compound  system  method  remark  unpaired electrons (charge 0)  unpaired electrons (charge -1)
defect zinc-blende Si3P4  boron on the silicon site  r²SCAN with HSE06 band edges  further charges may be stable  1  0.00